bare monoclinic HfO₂(-111) substrate, ordered monolayer of the carboxylic acid C12H25NO2 (R-COOH → RCOO* + H*, R = 11-aminoundecyl, H* on a surface anion), 2-molecule cell, 4.58 molecules/nm² by BEEF-vdW on rev-vdW-DF2 geometries (remark: not checked against measurements) -> energy of reaction per attached molecule starting from the unfunctionalised substrate and the gas (negative if downhill) -2.27 eV
hydroxylated α-cristobalite SiO₂(101) (single silanols, 4.9 OH/nm²), band of the O-H stretch of weakly hydrogen-bonded OH bonded to Si (one mode per cell) at the reacting site after the step Ga-O-H* + HfCl4 → Ga-O-HfCl3* + HCl (earlier: GaMe3 binds at O-H and loses Me as CH4, then H2O replaces the grafted group's Me with OH, releasing CH4 (twice)), cell area 1.6 nm² by PBEsol (remark: such values missed their lab check in r2SCAN+rVV10; another conformer than in r2SCAN+rVV10; the product may have lower forms) -> harmonic frequency 3461 1/cm
AlN (aluminum nitride), Cr dopant on an Al site, q = -2, S = 5/2, approximately C_3v symmetry by DD-PBE0 on HSE06 geometries -> net unpaired spin on all aluminum atoms combined 0.37 electrons, net unpaired spin on all chromium atoms combined 4.21 electrons, net unpaired spin on all nitrogen atoms combined 0.43 electrons
reaction Cu(acac)2* → Cu(CH3C(O)CHC(CH2)O)(acac)* + H* on Al/Cu-terminated η2-CuAl(001) (axes b < c < a), acac: acetylacetonate by rev-vdW-DF2 (remark: this method puts whole depositions too far uphill) -> reaction energy with each species adsorbed separately -0.75 eV
Ga₂O₃ in the amorphous phase, Ga atom (bonded to 5 O at 1.79 to 2.13 Å), no defects, quench #7 by r2SCAN with semicore states (remark: such values missed their lab check; a learned potential made the glass) -> ⁷¹Ga quadrupole coupling C_Q (eQV_zz/h) -35.7 MHz
ZrO2 (space group Pca21), interstitial As by HSE06 (remark: the guest may have taken a host atom's site; this charge state isn't settled) -> As–Zr nearest-neighbour bond length for charge -5 2.48 Å
cubic boron arsenide, complex formed by a Si dopant on a B site and a Si dopant on an As site, charge 0, atom: As with 3 B at 2.06 Å and 1 Si at 2.28 Å, 2.3 Å from the defect by HSE06 ΔSCF on r2SCAN geometries (remark: such values missed their lab check; one k-point can split like atoms by about 0.3 eV) -> As 3d binding energy shift with respect to the pristine bulk 0.13 eV
H abstraction from SiH₄* forming SiH₃* and H* on Ru(10-15) functionalized with 1.8 acac per nm², 1.69 nm² cell, acac: acetylacetonate by RPBE//rev-vdW-DF2 (remark: an adsorbed state may be short-lived; it may split as it lands) -> forward activation barrier from the adsorbed reactant 0.00 eV
diamond cubic Si (space group Fd-3m), B on Si's site next to interstitial Ni, charge 0, spin 1/2, about Cs symmetry, nucleus: Si with 4 Si at 2.36 to 2.38 Å, 2.93 Å from the atom with the most spin, mean of 2 alike by HSE06 -> spin-up minus spin-down electron count in the atom's Voronoi cell 0.002 electrons, integrated s spin density inside the atomic PAW sphere 0.001 electrons, Np↑ − Np↓ in the atom's PAW sphere 0.001 electrons
Si2N2O (space group Cmc21), P on Si's site, net spin 0 μB at charge -1 and 1 μB at charge -2 by r2SCAN (remark: it has rearranged away from the named sites; one charge is never the lowest (negative U); such energies were too low in their lab check) -> E_abs for electron photoemission to the conduction band from q = -2 (vertical) 2.36 eV, vertical PL energy, valence band hole captured by the defect at q = -2 3.27 eV
NiSi(010) surface step SiCl₂I₂(ad) → SiCl₂I(ad) + I(ad) (Ni/Si-terminated, cell edges b < a < c) by rev-vdW-DF2 (remark: not checked against measurements) -> reaction energy with each species adsorbed separately -1.47 eV
diffusion of subsurface O toward the Al-terminated NiAl(100) surface, oxygen at 1.5 atoms/nm², resurfacing from the most favorable site at most 2.15 Å deep to the most favorable surface site by rev-vdW-DF2 (remark: not checked against measurements; run without spin, though it may be magnetic) -> zero-point-exclusive overall barrier height 0.60 eV, ZPE correction to the activation energy -0.03 eV, prefactor of the rate constant at 300 °C 9.4e+12 s⁻¹